{"compound": "NbSn2", "space_group": "I4/mcm", "method": "DFT-r2SCAN", "near-Fermi-level density of states (DOS, window half-width ≈ 0.4 eV) [states/eV per atom]": 0.554}
{"compound": "C4Mo5N4Ta3", "space_group": "Cm", "system": "substitutional boron on the carbon site (B_C) (site 3 of 3), on 1 of 8 sublattice sites", "method": "DFT-r2SCAN", "near-Fermi-level density of states (DOS, window half-width ≈ 0.4 eV) [states/eV per atom]": 0.318}
{"compound": "platinum nickel fluoride PtNiF2", "space_group": "R-3m", "system": "(11-20) slab, film thickness 4.2 Å", "method": "r2SCAN+rVV10", "near-Fermi-level density of states (DOS, window half-width ≈ 0.2 eV) [states/eV per atom]": 0.405, "maximum spin magnetic moment on a single atom [μB]": 1.733}
{"compound": "tetragonal ZrOS", "space_group": "P4/nmm", "system": "neutral O vacancy, 24-atom cell, from the pure elements", "method": "DFT-r2SCAN", "defect formation energy [eV]": 4.9}
{"compound": "ClI2Rh", "space_group": "C2/m", "method": "rVV10", "effective mass of electrons [mₑ]": 0.92}
{"compound": "Ta2Ru3IrAl2", "space_group": "P4mm", "system": "neutral Ta-on-Al antisite (next to 8 Ru), 32-atom cell, from the pure elements", "method": "DFT-PBEsol", "defect formation energy [eV]": 1.2}
{"compound": "zirconium titanium manganese sulfide Zr2TiMnS6", "space_group": "R3", "system": "neutral vacancy on the sulfur sublattice (V_S) (site 2 of 2), 30-atom host supercell, chemical potentials taken from the elemental phases", "method": "DFT-PBEsol", "defect formation energy [eV]": 3.3}
{"compound": "Br5MoORb2", "space_group": "I4mm", "system": "substitutional tantalum on the molybdenum site (Ta_Mo), on 1 of 4 sublattice sites", "method": "r2SCAN+rVV10", "theoretical widest DOS gap near the Fermi level EF [eV]": 1.258, "theoretical E_gap (HOMO-LUMO) [eV]": 1.258}
{"compound": "Ba2Ag2S2Se", "space_group": "C2/m", "method": "r2SCAN+D4", "atomic volume [Å^3/atom]": 28}
{"compound": "Zr-Au-Ga compound ZrAu2Ga", "space_group": "Fm-3m", "system": "(110) slab, film thickness 7.0 Å", "method": "DFT-PBEsol", "surface energy per unit area [J/m^2]": 1.3}
{"compound": "lutetium bismuth oxide Lu2BiO2", "system": "(101)-oriented slab, film thickness ~7 Å, plane indexed on the ordered lattice, La replacing the outermost Lu atoms", "method": "DFT-PBEsol", "average nearest-neighbour interatomic distance [Å]": 2.400, "vertical height h between the lowest and highest atoms [Å]": 6.014, "nearest-neighbor distance between a substituted site and the rest of the film [Å]": 2.213}
{"compound": "ordered Hf0.5Zr0.5S0.75Se1.25", "space_group": "Pm", "system": "substitutional tantalum on the zirconium site (Ta_Zr) (next to 1 S and 5 Se), on 1 of 4 sublattice sites", "method": "HSE06+D3(BJ)", "theoretical widest DOS gap near the Fermi level EF [eV]": 0.566, "theoretical E_gap (HOMO-LUMO) [eV]": 0.000}